Simulation summary

monoclinic ZrO2 (P21/c), Ca on Zr's site, charge -2, atom: Zr with 7 O at 1.96 to 2.32 Å, 3.9 Å from the defect; PBEsol ΔSCF on r²SCAN geometries (remark: such values missed their lab check, which had only other elements); core-level Zr 3d binding-energy shift (relative to the perfect crystal) -0.49 eV